Calculated properties

r2SCAN, against HSE06's band edges predicts that a H interstitial defect (H$_{i}$) in ordered CdSe$_{0.75}$S$_{0.25}$ (Pmn2$_{1}$, orthorhombic) has a formation energy of interstitial H⁺ at the valence-band top of 0.36 eV.
DFT-r2SCAN gives a Cl interstitial defect (Cl$_{i}$) in ZrNb$_{5}$C$_{6}$ (C2/m, monoclinic) a change of the cell's net moment with one Cl atom added of 0.00 μB.